Simulation summary

LAK predicts that the Si_Hf substitutional defect in the W(110)/m-HfO<sub>2</sub>(010)/W(110) heterostructure (2.8 Å off the electrode's outermost plane at interface 1, site: 5 O, 9.4×10¹³ per cm²) (remark: one site in one model; includes another atom's leaving its site) has a number of Bader electrons that the electrode gains from the defect of -0.70 and a Bader charge of the Si atom of 2.23 e.
HSE06 gives an O vacancy in a stack of monoclinic HfO2(010) between TiN(001) electrodes with 3.7 more O per nm² (4.7 Å from the electrode's outer plane at interface 1, in the monoclinic HfO2, at a site bonded to 3 Hf, 9.4×10¹³ per cm²) (remark: one site in one model) a number of Bader electrons that the electrode gains from the defect of 1.13 and a shortest distance across the vacancy, Hf-Hf of 3.53 Å.
LAK gives O interstitial in a TiN(001)/monoclinic ZrO<sub>2</sub>(010)/TiN(001) stack containing 5.5 additional O per nm² (in monoclinic ZrO<sub>2</sub>, 4.3 Å from the outermost electrode plane at interface 1, 9.2×10¹³ cm⁻²) (remark: one site in one model; the defect moves or rebonds away from this site) a number of Bader electrons that the electrode gains from the defect of -0.99 and a Bader charge of the O atom of -1.35 e.
LAK gives the Ti-for-Hf substitution in a metal-insulator-metal structure (TiN(111) electrodes, orthorhombic Hf<sub>0.5</sub>Zr<sub>0.5</sub>O<sub>2</sub>, 5.6 excess O per nm²) (defect density 6.3×10¹³ cm⁻², site with O coordination number 7 in orthorhombic-phase Hf<sub>0.5</sub>Zr<sub>0.5</sub>O<sub>2</sub>, 7.7 Å from the outer plane of the electrode at interface 1) (remark: one site in one model; a level is partly filled, so the charge isn't a whole one) a number of Bader electrons that the electrode gains from the defect of -0.38 and a Bader charge of the Ti atom of 2.07 e.